Simulation summary

r2SCAN+SOC gives BaAg2ZnGe (Imm2) an average DOS within approximately ±0.4 eV of the Fermi level of 0.329 states/eV per atom.

DFT-LDA gives the Ag-Au compound AgAu (P4/nmm) ((4,4) superlattice) an average DOS within approximately ±0.4 eV of the Fermi level of 0.264 states/eV per atom.

DFT (PBEsol) predicts that the Ti-Cu-Ni compound Ti4Cu3Ni3 (Cmmm) ((1,1) superlattice) has an average DOS within approximately ±0.4 eV of the Fermi level of 0.887 states/eV per atom, a DOS spin polarization near E_F of 4.36 % and a highest spin moment of any atom of 0.272 μ_B.

DFT (PBEsol) gives In2Ag3Au3Sb2 (indium silver gold antimonide) (P2_1/m) ((2,2) superlattice) (remark: doubtful: it relaxed to a cell whose proportions differ from the given one's by over 8%) an average DOS within approximately ±0.4 eV of the Fermi level of 0.339 states/eV per atom.